First-principles data

formula	system	functional	remark	energy required for desorption of the etch product [eV]
amorphous HfO2 with 6.7 F per nm²	reaction Hf(HCOO)2* + 2 F* → Hf vacancy + HfF2(HCOO)2(g) at a top Hf atom (originally bonded to 5 F and 1 O), 1.19 nm² cell	rev-vdW-DF2//r2SCAN+rVV10	not checked against measurements; one patch of a glass that a learned potential made; the surface is metastable, as it has a lower form	4.44
AlF3 (amorphous)	reaction AlH3* → Al vacancy + AlH3(g) at a top Al atom (originally bonded to 5 F), lateral cell area of 1.39 nm²	r2SCAN+rVV10	not checked against measurements; a state may be metastable; one site of one small amorphous model	3.28
fluorinated α-Al2O3(0001) with 10.2×10¹⁴ F/cm²	reaction Al(NMe2)* + 2 F* → Al vacancy + AlF2(NMe2)(g) at a top Al atom (originally bonded to 3 F and 3 O), after surface restructuring, in a cell of 1.37 nm²	ωB97M-V//r2SCAN+rVV10	not checked against measurements; the starting site has a lower form; the surface has many rebuilt forms, and lower ones may exist	5.49